{"compound": "AuZnAl", "space_group": "F-43m", "method": "DFT (r2SCAN)", "volume [Å³ per atom]": 18.1}
{"compound": "cadmium tetraiodomercurate", "space_group": "P-4m2", "method": "DFT (r2SCAN)", "electron effective mass [electron masses]": 0.30}
{"compound": "Li2PtN", "space_group": "P6/mmm", "method": "r2SCAN+rVV10, for the best-conducting or the mean polarisation", "photon energy at which transitions between bands give an ε2 of 1 for the best-conducting or the mean polarisation [eV]": 0.60, "energy of the lowest plasmon for the best-conducting or the mean polarisation [eV]": 4.67}
{"compound": "GaAlSb2", "space_group": "R3m", "system": "temperature: 300, grain: 50", "method": "Boltzmann equation in PET-MAD (on a structure that the potential relaxed and DFT didn't)", "mean lattice thermal conductivity at 300 K by the Boltzmann equation in a learned potential [W/(m K)]": 39.50, "lattice thermal conductivity in its best direction at 300 K by the Boltzmann equation in a learned potential [W/(m K)]": 40.10, "lattice thermal conductivity in its worst direction at 300 K by the Boltzmann equation in a learned potential [W/(m K)]": 38.4, "ratio of the best direction's lattice thermal conductivity to the worst's at 300 K by the Boltzmann equation in a learned potential": 1.04, "mean lattice thermal conductivity with one isotope of each element at 300 K by the Boltzmann equation in a learned potential [W/(m K)]": 40.20, "mean width of the phonons, as a share of their frequency, at 300 K by the Boltzmann equation in a learned potential [%]": 0.5}